{"formula": "strontium indate (SrIn2O4)", "sg": "No. 40", "case": "+1.5% biaxial strain parallel to (001)", "xc": "PET-OMAD-S+D3(BJ) (machine-learned potential)", "energy relative to the unstrained cell [meV/atom]": 2.642, "mean in-plane stress, positive in tension [GPa]": 1.641}
{"formula": "MgCu4Sn intermetallic", "sg": "No. 216", "case": "under uniaxial strain of -1.5% in the [001] direction", "xc": "MACE-MPA-0 (machine-learned potential)", "energy relative to the unstrained cell [meV/atom]": 0.858, "uniaxial stress, positive in tension [GPa]": -1.240}
{"formula": "chalcopyrite copper indium telluride", "case": "+1% biaxial strain parallel to (001)", "xc": "GGA-PBEsol", "energy relative to the unstrained cell [meV/atom]": 1.013, "mean in-plane stress, positive in tension [GPa]": 0.562}
{"formula": "stannite Ag2Se4SiZn", "sg": "No. 121", "case": "-1% biaxial strain parallel to (001)", "xc": "SevenNet-l3i5 (machine-learned potential)", "energy relative to the unstrained cell [meV/atom]": 0.840, "mean in-plane stress, positive in tension [GPa]": -0.537}
{"formula": "V5Ir intermetallic", "sg": "No. 65", "case": "-1.5% biaxial strain parallel to (100)", "xc": "PET-OMAD-S (machine-learned potential)", "energy relative to the unstrained cell [meV/atom]": 5.706, "mean in-plane stress, positive in tension [GPa]": -4.961}
{"formula": "TiAu4", "sg": "Pnma", "case": "+1.5% biaxial strain in the (001) plane", "xc": "HSE", "remark": "doubtful", "energy relative to the unstrained cell [meV/atom]": 6.024}
{"formula": "Ba3Ag2Sb4 (barium silver antimonide)", "sg": "No. 12", "case": "+1.5% shear, axes [001] and [010]", "xc": "GGA-PBEsol", "energy relative to the unstrained cell [meV/atom]": 0.081, "shear stress [GPa]": 0.148}
{"formula": "BaSrAgBi intermetallic", "sg": "No. 216", "case": "-2% biaxial strain parallel to (111)", "xc": "r²SCAN", "energy relative to the unstrained cell [meV/atom]": 5.298, "mean in-plane stress, positive in tension [GPa]": -1.160}
{"formula": "MnFe6Al5 intermetallic", "sg": "No. 65", "case": "-2% biaxial strain parallel to (001)", "xc": "MACE-MPA-0 (machine-learned potential)", "energy relative to the unstrained cell [meV/atom]": 4.517, "mean in-plane stress, positive in tension [GPa]": -2.838}
{"formula": "C2Hf5P2Zr", "sg": "No. 38", "case": "-1.5% biaxial strain parallel to (100)", "xc": "PET-OMat-S (machine-learned potential)", "energy relative to the unstrained cell [meV/atom]": 7.075, "mean in-plane stress, positive in tension [GPa]": -4.773}
{"formula": "carbon disulfide (CS2)", "sg": "No. 136", "case": "+2.25% biaxial strain parallel to (001)", "xc": "vdW-DF", "energy relative to the unstrained cell [meV/atom]": 0.707, "mean in-plane stress, positive in tension [GPa]": 0.165}
{"formula": "Pb4S3Se2Sn", "sg": "No. 139", "case": "under uniaxial strain of +1% in the [110] direction", "xc": "PET-MAD-S 1.6 (machine-learned potential)", "energy relative to the unstrained cell [meV/atom]": 0.906, "uniaxial stress, positive in tension [GPa]": 1.074}
{"formula": "nevskite (bismuth monoselenide)", "case": "under uniaxial strain of -1.5% in the [1-100] direction", "xc": "GFN1-xTB (tight binding)", "energy relative to the unstrained cell [meV/atom]": 0.967, "uniaxial stress, positive in tension [GPa]": -0.765}
{"formula": "La2LiMgRu2Si4", "sg": "No. 21", "case": "-1.5% biaxial strain parallel to (001)", "xc": "SevenNet-l3i5 (machine-learned potential)", "energy relative to the unstrained cell [meV/atom]": 3.377, "mean in-plane stress, positive in tension [GPa]": -1.982}
{"formula": "A15 AuZr3", "case": "+3% biaxial strain parallel to (111)", "xc": "PET-OMat-S (machine-learned potential)", "energy relative to the unstrained cell [meV/atom]": 19.71, "mean in-plane stress, positive in tension [GPa]": 5.008}
{"formula": "Sc2Cu2Al2InSn", "sg": "Cmmm", "case": "+2.25% biaxial strain in the (100) plane", "xc": "GGA-PBEsol", "remark": "doubtful", "energy relative to the unstrained cell [meV/atom]": 8.141}
{"formula": "RbCuWO4 (rubidium copper tungsten oxide)", "sg": "No. 82", "case": "+3% biaxial strain parallel to (001)", "xc": "AM05", "energy relative to the unstrained cell [meV/atom]": 3.120, "mean in-plane stress, positive in tension [GPa]": 0.951}
{"formula": "CoRh3Bi4P4", "sg": "P1", "case": "-3% biaxial strain in the (100) plane", "xc": "GGA-PBEsol", "energy relative to the unstrained cell [meV/atom]": 28.66, "mean in-plane stress, positive in tension [GPa]": -8.354}
{"formula": "PdPbI6 (palladium lead iodide)", "sg": "No. 166", "case": "(0001) plane strained biaxially by +1.5%, remaining dimensions unchanged", "xc": "GGA-PBEsol", "energy relative to the unstrained cell [meV/atom]": 1.602, "mean in-plane stress, positive in tension [GPa]": 0.403}
{"formula": "CIn2S", "sg": "No. 122", "case": "under uniaxial strain of +4.5% in the [110] direction", "xc": "MACE-MPA-0 (machine-learned potential)", "energy relative to the unstrained cell [meV/atom]": 7.792, "uniaxial stress, positive in tension [GPa]": 2.588}
{"formula": "AlAsIn4P4", "sg": "No. 160", "case": "-1% biaxial strain parallel to (11-20)", "xc": "GFN1-xTB (tight binding)", "energy relative to the unstrained cell [meV/atom]": 1.692, "mean in-plane stress, positive in tension [GPa]": -1.060}
{"formula": "As2Nb3P2Ta", "sg": "No. 8", "case": "+1.5% biaxial strain parallel to (001)", "xc": "GGA-PBEsol", "energy relative to the unstrained cell [meV/atom]": 5.964, "mean in-plane stress, positive in tension [GPa]": 4.162}
{"formula": "O12Se3W", "sg": "No. 5", "case": "under uniaxial strain of +1% in the [001] direction", "xc": "PET-MAD-S 1.6 (machine-learned potential)", "energy relative to the unstrained cell [meV/atom]": 0.760, "uniaxial stress, positive in tension [GPa]": 2.555}
{"formula": "CdIn2O6Si", "sg": "No. 146", "case": "under uniaxial strain of +1.5% in the [0001] direction", "xc": "PET-OMAD-S (machine-learned potential)", "energy relative to the unstrained cell [meV/atom]": 1.687, "uniaxial stress, positive in tension [GPa]": 3.068}